First-principles data

| crystal | space group | method | remark | formation energy [eV per atom] |
|---|---|---|---|---|
| Cu3Ni2AgIn2 | R3m | GGA-PBEsol | - | 0.06 |
| Na2SrSe2 | P-3m1 | RPA@r²SCAN | doubtful: it includes the strain energy of another functional's geometry | -1.71 |
| Cu6PbWSe8 | #216 | r²SCAN | - | -0.34 |
| Ti4WCu3 | #123 | LDA | doubtful: it includes the strain energy of another functional's geometry | -0.03 |